{"compound": "SrV10O15", "space_group": "Cmce, no. 64", "method": "r²SCAN+U", "bulk modulus [GPa]": 172}
{"compound": "Ag3AsSe4", "space_group": "Pmn21, no. 31", "method": "r²SCAN", "volume [Å³/atom]": 25.3}